{"formula": "amorphous In-Ga oxide (In:Ga = 2:1)", "case": "In atom (with a share of the trapped electrons; neighbours O at 2.16, 2.18, 2.25, 2.39 and 2.46 Å; nearest metal In at 2.81 Å; 3.01 Å from the defect) at interstitial H (charge -1; as a hydroxyl; nearest metals Ga at 2.4 Å, In at 2.5 Å, In at 2.6 Å, In at 2.6 Å and In at 2.9 Å)", "xc": "DFT-r2SCAN", "remark": "such values missed their lab check, which had only other elements; a learned potential made the glass; it may ionize in a larger cell; metals trap two of the electrons, and in HSE06 such forms are almost never as stable as charge +1", "¹¹⁵In C_Q [MHz]": -212, "quadrupolar asymmetry parameter ηQ": 0.73}